DFT results

bixbyite diindium trioxide, Mn(In) center, charge 0, spin 2, on the In site with 6 O at a mean 2.19 Å, about C2 symmetry, nucleus: In with 6 O at 2.14 to 2.25 Å, 3.39 Å from the atom with the most spin, mean of 2 alike
functional: PBEsol on HSE06 geometries
CQ(¹¹⁵In): -124 MHz
∫(ρ↑ − ρ↓) dV over the atom's Voronoi cell: 0.005 electrons